Calculated properties

We ran rev-vdW-DF2 on carborundum (P-6m2, hexagonal) (-1% uniaxial strain along [1-100]) and found that its strain energy Es is 2.020 meV/atom and its applied uniaxial stress (σ > 0 for tension) is -4.644 GPa.

When PbGe2Se3 (P-3m1, trigonal) (-0.8% biaxial strain in the (0001) plane) is calculated with DFT (PBE), the strain energy Es is 0.971 meV/atom and the half-trace of the in-plane stress tensor (compression negative) is -0.731 GPa.

When baddeleyite-type titanium(IV) oxide (+3% biaxial strain in the (100) plane) is calculated with PET-MAD-S 1.6 (machine-learned potential) (remark: doubtful), the strain energy Es is -12.78 meV/atom and the half-trace of the in-plane stress tensor (compression negative) is -1.012 GPa.

When a sheet of tungsten(IV) telluride (+1.6% uniaxial strain in its plane, at right angles to a shortest lattice vector) is calculated with CHGNet 0.3.0 (machine-learned potential), the strain energy Es is 0.931 meV/atom and the 2D uniaxial stress σ (positive in tension) is 0.520 N/m.